At the level of a mean-field microkinetic model on rev-vdW-DF2 (worse than guessing on published processes), thermal atomic layer deposition of Rh on Rh(100) using CpRh(CO)2 and N2H4 (doses: 10 Pa for 2 s then 100 Pa for 10 s, with 5 s purges) (remark: this model missed its lab check; the precursor already loosens a ligand as it lands; the model has no sink for the precursor's carbon, so any that stays limits growth; no growth of Rh, with solid C favoured; that may be false, as this functional puts deposition too far uphill) shows a net Rh growth per cycle at 200 °C of 0.00 atoms/nm² and a net Rh growth per cycle at 300 °C of 0.00 atoms/nm². According to r2SCAN+rVV10, the band of the Si-O stretch of O bonded to Hf and Si (mixed with the Hf-O stretch of O bonded to Hf and Si; one mode per cell) at the reacting site before the step O-HfBr3* + NH3 → O-HfBr2(NH2)* + HBr (earlier: HfBr4 binds at O-H and loses Br as HBr) on α-cristobalite SiO2(101) with 4.9 single silanols per nm² (1.6 nm² cell) (remark: such values missed their lab check in r2SCAN+rVV10) has a harmonic frequency ω of 1024 cm⁻¹ and a harmonic frequency of the deuterated isotopologue (D replacing H) of 1026 cm⁻¹. According to TASK on r2SCAN geometries, GaSb (F-43m) with C on 1.56% of the Ga sites (2.7×10²⁰ cm⁻³) (periodic array of neutral dopants, at the undoped r2SCAN+rVV10 lattice, no spin-orbit coupling) (remark: not checked against measurements; the conduction band edge is ill-defined) has an energy of the lowest split conduction-band-edge level in the doped crystal relative to the undoped edge of -0.851 eV, an unfolding weight of the lowest-energy CBM sublevel of 20 %, a doping-induced shift of the second-lowest level of the split conduction band edge of 0.079 eV and an unfolded spectral weight of the second-lowest component of the split conduction band minimum of 70 %. At the ωB97M-V/SMD//B3LYP-D4 level, the transition state of the first step in aqueous-phase Al-N cleavage of the AlN model compound AlCl2(H2O)-NHAl(OH)2(H2O) by F⁻ (3 further explicit waters, etchant at 1 mol/L, a path on which the metal first binds the new group; at this point: Al-F forms and 2 H transfers) shows a Wiberg bond order between the central Al and the leaving N of 0.47, a charge of the central Al in Knizia's intrinsic atomic orbital scheme of 1.21 e, an IAO charge on the leaving N of -1.06 e and an Al-F WBO (bond being formed) of 0.14. At the HISS level, O vacancy in the vicinity of the a-SiO2/a-La2O3 interface (a-SiO2 side, 3.3 Å from interface 1, site with 2 Si nearest neighbors) (remark: one site in one model; not converged with the cell's size; the same calculation in HSE06 missed its lab check) shows a defect effective U parameter centered on charge state -1 of -0.81 eV. At the RPBE//r2SCAN+rVV10 level, the reaction C2H5* + H* → C2H6(g) (recombinative desorption) at an adatom and the nearest rest atom (N-C2H5 and Al-H) on otherwise H-covered AlN(0001)-2×2 with N adatoms (1.00 nm² cell) (remark: r2SCAN+rVV10 missed its lab check on barriers; a lower path may exist) shows an activation energy Ea of 3.63 eV and a backward barrier from the adsorbed products of 2.20 eV. According to TASK, Ga on Hf's site near the interface of amorphous HfO2 on amorphous InGaZnO4 (0.6 Å into the amorphous HfO2 from interface 2, at a site bonded to 8 O) (remark: one site in one model; involves a charge at which the stack's own anions bond to each other; the same calculation in HSE06 missed its lab check) has a defect effective U parameter centered on charge state 0 of 0.12 eV. At the HSE06 on r2SCAN geometries level, an O atom (neighbours Ga at 1.89 Å (which has 5 O), Ga at 1.90 Å (4 O), Zn at 2.02 Å (4 O), Zn at 2.09 Å (4 O); 3.89 Å from the defect) at an O vacancy (charge +2; the missing O was bonded to 2 Ga and 2 Zn; nearest metals Ga at 2.1 Å, Ga at 2.3 Å, Zn at 2.4 Å, Zn at 2.7 Å and Ga at 3.6 Å) in amorphous Ga-Zn oxide (Ga:Zn = 2:1) (remark: such values missed their lab check; a learned potential made the glass; the sign means little, as η is near 1) shows an electric quadrupole coupling constant C_Q of the O-17 nucleus of 2.36 MHz and a quadrupolar asymmetry parameter ηQ of 0.91. According to ωB97X-D3(BJ), the gas-phase protolysis SiH(N(CH3)2)(NH2)2 + NH3 → Si(N(CH3)2)(NH2)3 + H2 has a singlet TS entropy relative to isolated reactants (T = 298 K, p = 1 bar) of -168.8 J/(mol K) and a vibrational zero-point component of Δ‡H on the singlet PES referenced to the separated reactants of -1.3 kJ mol⁻¹. At the r2SCAN ΔSCF level, a Zn atom (neighbours O at 1.93, 1.97, 1.98 and 2.13 Å; nearest metal Zn at 2.78 Å; 2.7 Å from the defect) at interstitial H (charge +1; as a hydroxyl; nearest metals Zn at 2.5 Å, Zn at 2.5 Å, Zn at 2.7 Å, Zn at 2.7 Å and In at 2.8 Å) in amorphous In-Zn oxide (In:Zn = 1:2) (remark: not checked against measurements; a learned potential made the glass; without the cell's charged background, about 0.2 eV higher per unit of positive charge) shows a Zn 2p chemical shift in binding energy, referenced to the average of all Zn sites in the defect-free film of 0.37 eV. According to r2SCAN on HSE06 geometries, a N substitutional on O complexed with an Al substitutional on Ge (NO–AlGe) in α-quartz GeO2 [P3121, trigonal] (charge 0, spin 1, about C1 symmetry, nucleus: O with 2 Ge at 1.75 Å, 3.18 Å from the atom with the most spin) has a ¹⁷O quadrupolar coupling constant CQ of -7.09 MHz and a Voronoi atomic spin population ρ of 0.011 electrons. At the transition-state theory on HSE06-D3(BJ)//r2SCAN+rVV10 with a ωB97M-V cluster correction level, the etch step (*Si)2(*SiI)SiI + H2O(g) → (*Si)2SiI(OH) + *SiHI (H2O breaking the Si-Si dimer bond) on Si(100)-(2×1), with one I on each dimer atom (1.18 nm² cell) (remark: r2SCAN+rVV10 missed its lab check on barriers; a higher saddle may lie on the way; a lower path may exist; includes the strain of a crowded layer) shows a log₁₀ of the barrier-crossing rate (s⁻¹ per free site) from the gas phase at 25 °C and 1 Torr of -34.4, a log₁₀ of the barrier-crossing rate (s⁻¹ per free site) from the gas phase at 250 °C and 1 Torr of -18.6, a log₁₀ of the barrier-crossing rate (s⁻¹ per free site) from the gas phase at 600 °C and 1 Torr of -10.1, a log base 10 of the per-second reaction rate constant of the adsorbed species at 25 °C of -28.4 and a log base 10 of the per-second reaction rate constant of the adsorbed species at 250 °C of -11.8. According to r2SCAN, an O atom (bonded to 2 Ga and 1 Zn; 2.83 Å from the defect) at an O vacancy holding two H (charge +2; as one H on metal and a hydroxyl; the missing O was bonded to 1 In, 1 Ga and 2 Zn; nearest metals Ga at 1.9 Å, Zn at 2.0 Å, In at 2.6 Å, Ga at 3.3 Å and Zn at 3.5 Å) in amorphous phase of In-Ga-Zn-O with 1:1:4 cation stoichiometry (remark: not checked against measurements; a learned potential made the glass; the structure isn't a minimum in HSE06; without the cell's charged background, about 0.2 eV higher per unit of positive charge; with the core hole its sign may differ) has a ΔEB(O 1s, initial state) with respect to the pristine-film O average of 0.00 eV and an O 1s BE shift (initial state only, same atom, defective minus pristine) of 0.18 eV. At the r2SCAN with half a core hole level, an O atom (neighbours Ga at 1.81 Å (which has 4 O), Zn at 1.87 Å (4 O), Zn at 2.07 Å (5 O); 2.63 Å from the defect) at an O vacancy (charge +2; the missing O was bonded to 2 Ga and 2 Zn; nearest metals Ga at 2.2 Å, Zn at 2.4 Å, Zn at 2.5 Å, Ga at 2.6 Å and Ga at 3.2 Å) in amorphous Ga-Zn oxide (Ga:Zn = 1:1) (remark: such values missed their lab check; a learned potential made the glass) shows a change in oxygen K-edge X-ray absorption onset energy from that of the same atom without the defect of -0.71 eV and an O K-edge XAS centroid shift vs. the same atom in the defect-free structure of -0.25 eV. At the binary-encounter-Bethe (BEB) theory on Hartree-Fock orbitals with an ωB97M-V threshold level, gaseous VPhCl3 (name: trichloro(phenyl)vanadium) (remark: not checked against measurements) shows a total electron impact ionisation cross-section at 70 eV of 23.4 Å², a total electron impact ionisation cross-section at 100 eV of 22.9 Å², a total electron impact ionisation cross-section at 200 eV of 18.3 Å², a total electron impact ionisation cross-section at 500 eV of 10.8 Å² and a total electron impact ionisation cross-section at 1000 eV of 6.57 Å². According to r2SCAN molecular dynamics, one impact of a neutral 50 eV Ar atom on amorphous Si3N4 bearing fluorine and NH in a rearranged geometry (incident at 75° from the normal, on a line that passes 0.80 Å from H 0.7 Å above the top and 1.53 Å from N at the top, slab at 0 K) (remark: one trajectory, not a mean; a learned potential made the glass) has a maximum recoil energy Er,max of N slab atoms of 1.93 eV, a maximum recoil energy Er,max of F slab atoms of 9.94 eV and a maximum recoil energy Er,max of H slab atoms of 2.20 eV. At the r2SCAN level, an In atom (neighbours O at 2.11, 2.18, 2.28, 2.31, 2.35, 2.43 and 2.58 Å; nearest metal In at 3.03 Å; 4.6 Å from the defect) at an O vacancy (charge +1; the missing O was bonded to 2 In and 1 Ga; nearest metals In at 1.8 Å, In at 2.2 Å, Ga at 2.8 Å, In at 3.2 Å and In at 3.5 Å) in amorphous phase of In-Ga-Zn-O with 10:1:1 cation stoichiometry (remark: not checked against measurements; a learned potential made the glass; it may ionize in a larger cell; this method's Ga and In couplings were 30 to 70% too small in two measured radicals; the isotropic part lacks core polarization; this form is never the stable one in HSE06) shows an a_iso(¹¹⁵In) of 73.4 MHz, a ¹¹⁵In hyperfine interaction along the principal axis of weakest coupling of 72.8 MHz, an intermediate-magnitude principal value of the ¹¹⁵In hyperfine tensor of 73.2 MHz and an A_max(¹¹⁵In) (hyperfine principal value of largest magnitude) of 74.2 MHz. At the ωB97X-D3(BJ) level, the protonolysis reaction Al(NH2)Cl2(g) + NH3(g) → Al(NH2)2Cl(g) + HCl(g) shows a ΔS_rxn at 298 K and 1 bar of -2.1 J/(mol K) and a ΣZPE(products) − ΣZPE(reactants) of -9.7 kJ mol⁻¹. At the HSE06 level, Y on Ti's site in rutile TiO2 [P42/mnm] (charge 0, spin 1/2, about C1 symmetry, nucleus: Y with 6 O at 2.15 to 2.20 Å, part of the defect, 3.52 Å from the atom with the most spin) (remark: the isotropic part lacks core polarization) shows an yttrium-89 principal hyperfine coupling closest to zero of 0.15 MHz, an intermediate-magnitude principal value of the ⁸⁹Y hyperfine tensor of 0.28 MHz and a ⁸⁹Y hyperfine A-tensor eigenvalue of largest magnitude of 0.38 MHz. At the rev-vdW-DF2 level, C at a subsurface interstitial site of Al-terminated Al3Ta(110) (1.4 carbon atoms per nm², in the most stable of the sites lying 2.15 to 5 Å under the surface) shows a lowest of the three vibrational frequencies of C (host atoms fixed) of 438 cm⁻¹, an intermediate frequency among the three frozen-host vibrational modes of the carbon atom of 674 cm⁻¹ and a C vibrational frequency (highest of three modes, frozen lattice) of 754 cm⁻¹. According to r2SCAN, interstitial O at the asymmetric 104° grain boundary (2 -3 5)/(-1 0 -1) in MnP-type NiSi (site ranked 141 of 156 from the most stable by a learned potential, 0.79 solute atoms per nm²) (remark: not checked against measurements; may depend on the cell's size) has a solute segregation energy with respect to its preferred site in bulk NiSi (negative = favourable) of -0.09 eV. At the r2SCAN+rVV10 level, the reaction CH3* + H* → CH4(g) (recombinative desorption) at neighbouring atoms of two dimers in one row (Ge-CH3 and Sn-H) on otherwise hydrogen-terminated Ge(001) 2x1 surface (2.56 nm² supercell) shows a TS distance between the C and H atoms that become bonded of 1.47 Å, a transition-state interatomic distance of the Ge–C bond broken in the reaction of 2.20 Å, a transition-state interatomic distance of the Sn–H bond broken in the reaction of 2.05 Å and a lower bound on the magnitude of the imaginary frequency at the transition state of 1257 cm⁻¹. According to r2SCAN+rVV10, initially bare rutile SnO2(110), after replacing 4.7 O per nm² by S (1.29 nm² supercell) (remark: from a provisional projection; sensitive to the slab's thickness) has an ICOHP(S-Sn), mean for added S bonded to 3 Sn of -3.85 eV and an average S–Sn ICOBI of added S atoms coordinated to 3 Sn of 0.59. According to TASK, an N vacancy near the interface of SiO2 on GaN(1-100) (4.4 Å into the GaN from interface 1, at a site bonded to 4 Ga) (remark: one site in one model; one charge is only metastable; the same calculation in HSE06 missed its lab check) has a +3/+1 CTL relative to the GaN VBM of -0.06 eV and a +2/+1 CTL relative to the GaN VBM of -0.12 eV. At the DD-PBE0 on HSE06 geometries level, a Ti substitutional on Hf complexed with a F substitutional on O (TiHf–FO) in ferroelectric orthorhombic HfO2 (charge 0, spin 1/2, on the O site with 3 Hf at a mean 2.10 Å, about C1 symmetry, nucleus: Hf with 7 O at 2.04 to 2.23 Å, 3.33 Å from the atom with the most spin) (remark: the electron may be partly the host's own) shows a Voronoi atomic spin population ρ of 0.002 electrons. At the HSE06-D3(BJ)//r2SCAN+rVV10 level, the ligand transfer F* + B(CH3)3 → CH3* + BF(CH3)2, which hands CH3 to a top Ga atom (originally bonded to 3 F and 2 O) on fluorinated β-Ga2O3 (010) surface with an F coverage of 11.6 nm⁻² (1.37 nm² supercell) (remark: not checked against measurements; the surface is metastable, as it has a lower form) shows a ΔE_ads before reaction (negative if bound) of -0.49 eV, a net reaction energy including product desorption, relative to the separated reactants of -0.67 eV, an energy of the adsorbed product state with respect to the separated reactants of -1.66 eV and an E_des(product) of 0.99 eV. At the r2SCAN level, a N substitutional on O complexed with a Hf substitutional on La (NO–HfLa) in A-La2O3 (global-minimum configuration found for each charge state) (remark: its two charges lie on unlike sites or axes; not checked against measurements) shows a (3+/0) level relative to the valence band maximum of 1.32 eV, a pressure dependence of the (+3/0) level above EV, d(ET − EV)/dP of -14 meV/GPa and a d[EC − ε(+3/0)]/dP of 16 meV/GPa. According to ωB97X-D3(BJ), the gas-phase protolysis Mo(CH3O)F5 + CH3OH → Mo(CH3O)2F4 + HF has a d(Mo–O) of the new bond in the first product of 1.81 Å, a Mo-O Mayer BO (bond formed, product 1) of 1.14, a first product's Hirshfeld charge on molybdenum of 1.05 e, a length of the new hydrogen–fluorine bond in the second reaction product of 0.93 Å and a Mayer bond order of the second product's new hydrogen–fluorine bond of 0.97. According to HSE06, a vanadium substitutional on Si in sinoite (N2OSi2) (charge -1, spin 1, about C1 symmetry, nucleus: Si with 1 O at 1.63 Å and 3 N at 1.67 to 1.74 Å, 3.02 Å from the atom with the most spin) has a Voronoi atomic spin population ρ of 0.005 electrons, a Ns↑ − Ns↓ in the atom's PAW sphere of 0.002 electrons, a PAW-sphere p spin population of the atom of 0.003 electrons and a Nd↑ − Nd↓ in the atom's PAW sphere of 0.001 electrons. At the TASK level, a V_O–2H complex near the a-SiO2/β-Ga2O3(-201) interface (interface 1, 1.0 Å deep in β-Ga2O3) (remark: one site in one model; a metastable level in HSE06; the passivant doesn't stay bonded at the defect; the defect moves or rebonds away from this site; a nearby site is lower; a lower state of another sort isn't counted; includes a wider rearrangement of the stack; its depth differs with its charge; the same calculation in HSE06 missed its lab check) shows an ε(+4/+3) above the β-Ga2O3 valence band maximum of 1.53 eV. At the r2SCAN level, a Zn atom (bonded to 4 O; 3.33 Å from the defect) at an O vacancy (charge +2; the missing O was bonded to 1 In, 1 Ga and 1 Zn; nearest metals In at 2.2 Å, Ga at 2.3 Å, Zn at 2.4 Å, Zn at 3.2 Å and Zn at 3.3 Å) in amorphous phase of In-Ga-Zn-O with 1:1:2 cation stoichiometry (remark: not checked against measurements; a learned potential made the glass; without the cell's charged background, about 0.2 eV higher per unit of positive charge; with the core hole its sign may differ) shows a ΔEB(Zn 1s, initial state) with respect to the pristine-film Zn average of -0.34 eV and a Zn 1s BE shift (initial state only, same atom, defective minus pristine) of 0.03 eV. At the HSE06 (relaxed in HSE06) level, O_i defect in amorphous In-Ga-Zn oxide, cation ratio In:Ga:Zn = 3:1:1 (site where the defect of charge 0 relaxes into a peroxide species, one O with Zn and Ga neighbors at 1.97 and 2.04 Å, its partner with In neighbors at 2.09 and 2.19 Å) (remark: a learned potential made the glass; not checked against measurements, and a related check on crystals missed; the RPA puts such levels lower in energy; one site in one model; includes a lasting rearrangement of the glass) shows a (0/2−) level's depth below the conduction band minimum of 0.51 eV.